First-principles data

We ran HSE06-D3(BJ)//r²SCAN+rVV10 with a ωB97M-V cluster correction on the reaction Si-O-H* + LaCp3 → Si-O-La(C5H5)2* + CpH (next cycle's ligand exchange; following O-H* + SiCl4 → O-SiCl3* + HCl and then O-SiCl3* + H2O → O-SiCl2(OH)* + HCl and then O-SiCl2(OH)* + H2O → O-SiCl(OH)2* + HCl and then O-SiCl(OH)2* + H2O → O-Si(OH)3* + HCl; the grafted Si is bonded to one O of the surface) on SiO2(101) (α-cristobalite, 4.9 single silanols/nm²) (1.63 nm² surface cell) (remark: r2SCAN+rVV10 missed its lab check on barriers; the path ends above the lowest product, and the step's own rise may be far lower) and found that its effective barrier with desorption included (largest climb from any state to a later one along the reaction path) is 1.08 eV.